{"formula": "O vacancy near the interface between monoclinic HfO2(001) and amorphous SiO2, HfO2 on top", "case": "3.5 Å into the amorphous SiO2 from interface 2, at a site bonded to 2 Si", "xc": "HSE06 hybrid DFT", "remark": "one site in one model", "total spin magnetization in charge state +2 [μB]": 0.00, "closest Si–Si distance across the vacancy at charge +2 [angstrom]": 4.44}
{"formula": "Si vacancy with added 4 H near the interface of nitrided SiO2 on 4H-SiC(11-20)", "case": "2.2 Å into the 4H-SiC from interface 1", "xc": "HSE06 hybrid DFT", "remark": "one site in one model", "total spin magnetization in charge state 0 [μB]": 0.00}
{"formula": "W_S in free-standing monolayer 2H-WS2 under 2% biaxial tensile strain", "xc": "HSE06 hybrid DFT", "remark": "such sites, shapes and spins missed their lab check", "total spin magnetisation (q = +1) [μB]": 1, "total spin magnetisation (q = 0) [μB]": 2, "total spin magnetisation (q = -1) [μB]": 3}
{"formula": "Si dangling bond (backed by two N and one O) with P in place of the Si near the interface of SiO2 on Si3N4", "case": "0.7 Å into the amorphous Si3N4 from interface 2", "xc": "HSE06 hybrid DFT", "remark": "one site in one model", "total spin magnetization in charge state -1 [μB]": 1, "closest-neighbor bond length of the P atom, to N, charge state -1 [angstrom]": 1.652, "IAO partial charge on P (charge state -1) [e]": 0.72, "largest atomic Hirshfeld spin population, on P, charge state -1 [μB]": 0.59}